Ti2PtNiGe2 [R3m], +1% uniaxial strain along [0001] / HSE06 / computed Eg (direct): 1.669 eV
Mg2GaBiO6 [R3], -4.5% biaxial strain in the (10-10) plane / HSE06 / computed Eg (direct): 3.174 eV / strain energy Es: 45.17 meV/atom / mean in-plane stress σ∥ (positive = tensile): -15.01 GPa
BiSbV2O8 [P2], +4.5% biaxial strain in the (100) plane / HSE06 / computed Eg (direct): 3.633 eV
Mg2BaAs2 [#139], at the lattice parameters of BaMg2P2 / HSE06 / computed Eg (direct): 1.603 eV
PtNa2I6 [#148] / rVV10 / computed Eg (direct): 1.110 eV
Sn6S5Se [#12] / mTASK (remark: doubtful: the gap is so narrow that the bands may be crossed or inverted) / computed Eg (direct): 0.039 eV
wurtzite InSb [P63mc] / TASK / computed Eg (direct): 0.291 eV [experiment: InSb (sphalerite, F-43m): band gap = 0.18 eV (at Γ)]
NbHfScO6 [#163] / WC / computed Eg (direct): 3.312 eV
GaSc3O6 [#164] / revM11 / computed Eg (direct): 9.659 eV
Sn2CaSe3 [#71], +2.25% shear deformation between [001] and [010] / LDA / computed Eg (direct): 0.523 eV
ordered Cd0.25Zn0.75S0.5Te0.5 [#6] / AM05+U / computed Eg (direct): 0.690 eV
Rb2SCl6 [Fm-3m] / DD-PBE0 / computed Eg (direct): 4.030 eV
ordered In0.5Ga0.5S0.5Se0.5 [#12] / DD-r2SCANH / computed Eg (direct): 2.479 eV
zinc-blende GaN / DD-r2SCANH / computed Eg (direct): 3.475 eV [experiment: band gap = 3.3 eV (zincblende, 0 K)]
MgRb2H4 [#139] / HSE06 / computed Eg (direct): 4.621 eV
TeOH2 [#29] / vdW-DF2 / computed Eg (direct): 1.534 eV